Ba2SrTi3O9 in Cmm2, (010) surface, ending in half a plane of O over BaTiO, 2 O and SrTiO, from the bulk band edges; HSE06; electron affinity χ: 3.30 eV
Ca₄BiSbO(101) slab in I4mm, no. 107, top layer Ca, then Sb, from the bulk band edges; HSE06; electron affinity χ: 1.84 eV
MgCd₂ZnTe₄(001) slab in I4̄, no. 82, top layer a half-occupied layer of CdZn, then 2 Te, from the bulk band edges; r2SCAN+rVV10; electron affinity χ: 4.14 eV
Sr₂CrNbO₆(111) slab in Fm3̄m, no. 225, top layer a half-occupied layer of Cr, then SrO₃, from the bulk band edges; HSE06; electron affinity χ: 1.47 eV
monopotassium oxalate(102̄) slab in P2₁/c, no. 14, top layer O, then C, from the bulk band edges; HSE06; electron affinity χ: 2.82 eV
Cu₃GaAl₂Se₆(001) slab in C2, no. 5, top layer CuGaSe₂, then CuAlSe₂ and CuAlSe₂, from the bulk band edges; r2SCAN; electron affinity χ: 4.03 eV
PtSe in P42/mmc, (102) surface, ending in half a plane of Pt over PtSe2, from the bulk band edges; r2SCAN; electron affinity χ: 5.34 eV
BaZn(CO₃)₂(011̄2) slab in R3̄, no. 148, top layer O, then C, O, O and BaZn, from the bulk band edges; HSE06; electron affinity χ: 2.49 eV
Sr₃NF₃(210) slab in Pm3̄m, no. 221, top layer F (out of SrF₂), then SrF (out of Sr₂NF) and SrF₂, from the bulk band edges; HSE06; electron affinity χ: 1.26 eV
Ca₂MnHfO₆(001) slab in P2₁/c, no. 14, top layer Ca₂O₂, then 2 O, from the bulk band edges; HSE06; electron affinity χ: 1.69 eV
Ag₃VSe₂S₂(201) slab in Cmm2, no. 35, top layer 2 S, then V, from the bulk band edges; r2SCAN+rVV10; electron affinity χ: 5.11 eV
aluminium phosphite(101̄1) slab in P6₃/m, no. 176, top layer H, then O and AlPO, from the bulk band edges; HSE06; electron affinity χ: 0.46 eV
sulvanite-type copper vanadium telluride(111) slab, top layer V, then 4 Te, from the bulk band edges; r2SCAN+rVV10; electron affinity χ: 3.68 eV
wolframite-type indium orthovanadate(001) slab in P2/c, no. 13, top layer O, then O and InV, from the bulk band edges; HSE06; electron affinity χ: 4.61 eV
barium monofluorophosphate(101̄) slab in P2₁/c, no. 14, top layer OF, then F, from the bulk band edges; HSE06; electron affinity χ: 0.39 eV
calcium ferrite-type magnesium aluminium oxide(100) slab in Pnma, no. 62, top layer O, then Al, from the bulk band edges; r2SCAN; electron affinity χ: -0.45 eV
lead diselenide(100) slab in Pa3̄, no. 205, top layer Se, then Pb, from the bulk band edges; r2SCAN+rVV10; electron affinity χ: 3.63 eV
Ba3MgNb2O9 in P-3m1, (01-12) surface, ending in half a plane of O over BaNbO, from the bulk band edges; HSE06; electron affinity χ: 2.13 eV
ZnMnS₂(112̄0) slab in P3m1, no. 156, top layer ZnMnS₂, then ZnMnS₂, from the bulk band edges; HSE06; electron affinity χ: 3.29 eV
AuRhS₂(011̄5) slab in R3̄m, no. 166, top layer a half-occupied layer of Au, then S, from the bulk band edges; r2SCAN; electron affinity χ: 4.81 eV
BaSF in C2/m, (11-2) surface, ending in F over BaS, from the bulk band edges; HSE06; electron affinity χ: 1.18 eV
YAgTeS(101̄4) slab in R3̄m, no. 166, top layer S, then Ag, from the bulk band edges; r2SCAN+rVV10; electron affinity χ: 3.50 eV
BiMnGaO₅(100) slab in Pbam, no. 55, top layer BiO₂, then GaO₂, from the bulk band edges; HSE06; electron affinity χ: 4.00 eV
orthorhombic lanthanum iron oxide(100) slab in Pnma, no. 62, top layer 2 O, then La, from the bulk band edges; r2SCAN+U; electron affinity χ: 3.19 eV
Cu2CdSiSeS3 in Cm, (111) surface, ending in S over Si, from the bulk band edges; r2SCAN; electron affinity χ: 4.10 eV
YBO₂Te(120) slab in Cmc2₁, no. 36, top layer Te (out of YTe), then O, B, Y (out of YTe) and O, from the bulk band edges; r2SCAN; electron affinity χ: 3.69 eV
Ca3N2 in Ia-3, (110) surface, ending in Ca2N over Ca2N2, from the bulk band edges; r2SCAN; electron affinity χ: 1.53 eV
strontium zinc niobate(101̄1) slab in P3̄m1, no. 164, top layer a half-occupied layer of ZnO₂, then SrO, from the bulk band edges; r2SCAN; electron affinity χ: 2.64 eV
double perovskite NaCa₂IO₆(001) slab, top layer Ca, then O, from the bulk band edges; HSE06; electron affinity χ: 0.74 eV
MgAlBO₄(121) slab in Pnma, no. 62, top layer a half-occupied layer of O, then 3 O, from the bulk band edges; HSE06; electron affinity χ: 0.80 eV
zinc fluoborate(110) slab in C2/c, no. 15, top layer F, then B, from the bulk band edges; HSE06; electron affinity χ: 3.18 eV
Ba₃TiS₅(110) slab in I4/mcm, no. 140, top layer Ba₂S₂, then Ba, from the bulk band edges; HSE06; electron affinity χ: 2.83 eV